We ran PBEsol on AuAg5Pt9 (space group #8) and found that its average distance from Au to its 12 nearest neighbors is 2.804 angstrom and its average distance from Ag to its 12 nearest neighbors is 2.803 angstrom. We ran r²SCAN+SOC on Ta incorporated on the Y sublattice (Ta_Y) (3-fold site) in GaIr2Y5 (space group #69) (1 in 20) and found that its near-Fermi-level density of states (DOS, window half-width ≈ 0.4 eV) is 0.849 states/eV per atom. We ran PET-MAD-S 1.6 (machine-learned potential) on neutral interstitial Ga (Ga_i) in Ga4InPSb4 (space group #160) (30-atom cell, from the pure elements) and found that its formation energy E_f is 1.74 eV. When Sc4P3Te (space group #194) is calculated with HSE06, the near-Fermi-level density of states (DOS, window half-width ≈ 0.4 eV) is 0.214 states/eV per atom. We ran r2SCAN on Ti incorporated on the W sublattice (Ti_W) in Cu2Pd3W (space group #123) (1 in 4) and found that its near-Fermi-level density of states (DOS, window half-width ≈ 0.4 eV) is 0.606 states/eV per atom. We ran PBEsol on RuMoNbC(11-20) surface (space group #187) (6.0 Å film) and found that its E_surf is 2.94 J/m². When Ni incorporated on the Fe sublattice (Ni_Fe) in Fe2NpSi2 (space group #139) (1 in 10) is calculated with PBEsol, the near-Fermi-level density of states (DOS, window half-width ≈ 0.4 eV) is 1.758 states/eV per atom, the spin polarisation near the Fermi level is 62.38 %, the M_tot per cell is 14.56 μB and the max. atomic spin moment m_s is 3.092 μB. We ran r2SCAN on W2TaB4 (space group #71) and found that its volume per atom is 9.8 Å³ per atom.